- Ge(111) with a monolayer of H (one on each outermost Ge atom), etch step (*Ge)SiHCl2 → *GeH + SiCl2(g) (SiCl2 leaving), 1.25 nm² slab model: r2SCAN+rVV10 zero-point vibrational energy correction to the barrier -0.07 eV, zero-point vibrational energy correction to the reaction energy, products at infinite separation -0.08 eV